With ωB97M-V//ωB97X-D3(BJ), we obtain for gaseous HfCl2(NH2) (name: amidodichlorohafnium) a Hf 5d contribution to the orbital from which the electron is removed in vertical ionisation of 60 %, a Hf 6s contribution to the orbital from which the electron is removed in vertical ionisation of 33 %, a residual weight of the vertically ionized orbital after projecting out the occupied free-atom shells of 7 % and a r_rms of the orbital vacated on vertical ionisation of 1.6 Å.